Calculated properties

Formula, Symmetry, Case, Functional, Result
Zr2Si, I4/mmm, "(100) surface, 7.7 Å film", GGA-PBEsol, work function Φ 3.58 eV
(10-11) BaGa3 surface, P63/mmc, 14.5 Å thick layer, HSE, calculated E_gap 0.00 eV